WMn2Si (Fm-3m), (110) surface, 4.1 Å film; DFT-PBEsol; near-Fermi-level density of states (DOS, window half-width ≈ 0.2 eV) 1.087 states/eV per atom; spin polarisation near the Fermi level -24.04 %; maximum local spin moment 1.202 Bohr magnetons
orthorhombic ZnPt5Sc2 (100) surface (Pbam), 5.6 Å thick film; DFT-PBEsol; near-Fermi-level density of states (DOS, window half-width ≈ 0.2 eV) 0.428 states/eV per atom
monoclinic Zn2Mg2Se3Te (Cm); DFT-r2SCAN; hole effective mass mh* harmonically averaged over directions 0.388 m_e
tetragonal Ru2WTi3 (110) surface (P4/mmm), 6.5 Å thick film; PET-OMAD-S (machine-learned potential); surface energy γ 2.65 J/m^2